Computed values

Er6Fe16Ge7 (Fm-3m, cubic) was studied in PBE, where its formation enthalpy equals -0.28 eV/atom.
Bi2RuAlO6 (P4/mmm) was studied in MACE-MPA-0 (machine-learned potential), where its mean atomic volume equals 11.9 Å^3/atom.
ClSbTa (P3m1, trigonal) (at a pressure of 2 GPa) was studied in PBE+D3(BJ), where its relative volume variation equals -3.594 %.
CN2Ti2W (Imm2, orthorhombic) was studied in PBE, where its mean atomic volume equals 10.1 Å^3/atom.
Cl2INa3 (P-3m1, trigonal) was studied in LDA, where its directionally averaged hole effective mass (harmonic mean) equals 0.662 m0, its shear modulus (VRH average) equals 15.04 GPa, its aggregate Young's modulus Y (VRH) equals 38.16 GPa, its elastic stiffness coefficient c11 equals 47.44 GPa and its elastic stiffness coefficient c12 equals 16.60 GPa.
Within MACE-MPA-0 (machine-learned potential), O8PbSi2Sn (Pmmm, orthorhombic) (remark: without LO-TO splitting) is found to have a top zone-centre optical mode of 766 cm-1.
Within PET-MAD-S 1.6 (machine-learned potential), Zn3Zr (Pm-3m, cubic) (using the ZrHg3 cell parameters) is found to have a bulk modulus of 34 GPa.
Within PBE+U, LiCoCrF6 (P-31c) is found to have an a of 5.069 angstrom and a lattice parameter c of 9.001 angstrom.
TaVSe5 (Cmmm) was studied in r2SCAN, where its formation enthalpy equals -0.27 eV/atom.
Within HSE06@PBE, Ge3N8Sn3 (Pm, monoclinic) (-2.25% (001) biaxial strain) is found to have a computed band-gap energy of 1.91 eV.
CoAg (P3m1) (-1% biaxial strain in the (0001) plane) was studied in EAM (force field), where its total energy per atom referenced to zero strain equals 2.349 meV atom⁻¹ and its avg. in-plane stress (+ = tension) equals -2.688 GPa.
A sheet of ZrS2 was studied in PBE, where its average in-plane Young's modulus of the sheet equals 72.54 N/m.